Q: What does r²SCAN give for Sc6Rh5Pt in Cmmm?
A: The bandwidth of hyperbolic dispersion is 0.00 eV and the mean imaginary part of the interband dielectric function from 800 to 2500 nm is 32.